According to PBEsol, a neutral niobium vacancy defect in trigonal BiK$_3$Nb$_2$O$_9$ in P$\bar{3}$m1 (30-atom host supercell) has a net spin magnetization integrated over the cell of 5 Bohr magnetons.